Simulation summary

According to PBE0@PBE, trigonal Al2 As1 Ga1 P2 (P3m1) (-3% biaxial strain in the (10-10) plane) has a calculated bandgap of 2.2 eV.